Computed values

| crystal | symmetry | functional | remark | magnetic moment per atom [Bohr magnetons per atom] |
|---|---|---|---|---|
| MnFe8 | No. 69 | r2SCAN | - | 0.00 |
| Pr2Zr3O8Cl2 | No. 60 | r2SCAN | 4f moments left out | 0.00 |
| chalcopyrite CuGaTe2 | I-42d | r2SCAN+rVV10 | - | 0.00 |
| Nb5Rh3 | No. 193 | r2SCAN | - | 0.00 |
| Y3CuSiSe7 | No. 173 | HSE06 | - | 0.00 |
| Li2V2Si5O13 | P-1 | r2SCAN | - | 0.00 |
| MgGe4V2O12 | P1 | r2SCAN+U | - | 0.00 |
| RaGe4O9 | No. 150 | r2SCAN | - | 0.00 |
| Ti6C5F | No. 12 | r2SCAN | - | 0.00 |
| Ca2ZrO4 | No. 55 | r2SCAN+rVV10 | - | 0.00 |
| Ho3Te2Se2 | No. 12 | r2SCAN+rVV10 | 4f moments left out | 0.00 |
| TaMnRu2 | No. 225 | r2SCAN | - | 0.00 |
| Y2ReC2 | Pnma | r2SCAN+rVV10 | - | 0.00 |
| AuSi | Cmcm | r2SCAN+rVV10 | - | 0.00 |
| CsSbClF3 | No. 61 | r2SCAN | - | 0.00 |
| CuPO3 | No. 148 | r2SCAN | - | 0.00 |
| PbBi12O20 | No. 197 | r2SCAN | - | 0.00 |
| Y7Al24VO48 | No. 1 | r2SCAN | the magnetic order is undecided | 0.03 |
| chalcocyanite (CuSO4) | - | r2SCAN | - | 0.00 |
| CsKSnS3 | No. 12 | r2SCAN | - | 0.00 |
| Li2CdSnS4 | Pmn21 | r2SCAN | - | 0.00 |
| Ge3N4 | No. 159 | HSE06 | - | 0.00 |
| Au2GeSe2S | No. 36 | r2SCAN+rVV10 | - | 0.00 |
| SmAuPb | No. 194 | r2SCAN | 4f moments left out | 0.00 |
| LaIr2In2 | P4/nmm | r2SCAN | - | 0.00 |
| Cu2MgSiTe4 | No. 121 | r2SCAN | - | 0.00 |
| Sc2ZnN | No. 63 | r2SCAN+rVV10 | - | 0.00 |
| Tb3Ni2B2N3 | No. 139 | r2SCAN | 4f moments left out | 0.00 |
| Rb2SiSeS2 | No. 12 | r2SCAN+rVV10 | - | 0.00 |
| LiSc6Ir5 | No. 71 | r2SCAN | - | 0.00 |
| Ti3Sn7O20 | No. 65 | r2SCAN+rVV10 | - | 0.00 |
| SrCu2O2 | No. 141 | HSE06 | - | 0.00 |